* zinc-blende GeSi in F-43m, Sb at the Si position (SbSi), 1/16 substitution: PBEsol computed widest gap near the Fermi level 0.468 eV, computed gap between filled and empty levels 0.000 eV [measured: Si0.5Ge0.5 (alloy, amorphous): optical gap = 1.45 eV (film, hydrogenated a-Si,Ge:H, about 50 at.% Ge, glow discharge, Tauc plot)]
* NbMo2 in Fmmm, Ta substituting for Nb, 8.33% Ta: PBE density of states within about 0.4 eV of the Fermi level 0.576 states/eV per atom
* Cu2HfP2 in P-3m1, (0001) surface, 6.1 Å film: r2SCAN density of states within about 0.2 eV of the Fermi level 0.166 states/eV per atom
* Ga$_3$InN$_4$ in Cm: GFN1-xTB (tight binding) volume 13.9 Å³ per atom